First-principles data

Compound & Case & Functional & ZPVE correction to the reaction energy with the products desorbed and separated [eV] \\
\hline
H/Si(100)-(2×1) with H-Si-Si-H dimers & etch step (*Si)2SiBr2 → the surface without it + SiBr2(g) (SiBr2 leaving; once the site has reacted with 1 HBr), 1.18 nm² slab model & r²SCAN+rVV10 & -0.08 \\